{"formula": "Sn2InAu", "sg": "No. 123", "xc": "MS2", "calculated bandgap [eV]": 0.00}
{"formula": "GaFe3Si2", "sg": "No. 191", "case": "(0001) biaxial strain, ε = -0.8%", "xc": "HSE", "calculated bandgap [eV]": 0.00}